- hydroxylated monoclinic HfO2(-111), with 2.3 terminal OH and 2.3 bridging OH per nm², surface Hf atom (bonded to 6 O, and to N of the adsorbate; 1.8 Å below the adsorbate-free surface's top heavy atom) beside intact adsorbed SiH3(NEt2), coverage 0.76 per nm²: r2SCAN ΔSCF on r2SCAN+rVV10 geometries (remark: its lab check passed, but had no case like this; less sure for a transition metal in a compound) hafnium 4f7/2 core-electron binding energy shift (ΔCEBE) from the same level in the substrate 0.09 eV, Hf 4f7/2 initial-state shift vs. the substrate line 0.08 eV, relaxation contribution to the Hf 4f7/2 chemical shift with respect to the substrate peak 0.01 eV
- Ru(0001)–amorphous SiO2–Ru(0001) junction with O added at an areal density of 1.1 nm⁻², O atom (bonded to 1 Si at 1.66 Å, 1 Al at 1.88 Å and 1 Ru at 2.20 Å; bonded to the added Al; 1.6 Å into the amorphous SiO2 from the electrode's outer plane) at Al on Ru's site (in the electrode's outer plane) in a stack: r2SCAN ΔSCF (remark: atoms' shifts narrowly missed their lab check; one small model of the interface) O 1s chemical shift relative to the same atom in the absence of the defect 0.38 eV